Formula  Case  Functional  Remark  Electron affinity χ [eV]
MoSeTe  sheet, double layer, interlayer rotation 180°, Te at the Se top site  PBE+SOC  doubtful  4.72
InGaSe2  sheet  DFT-HSE06  doubtful  3.91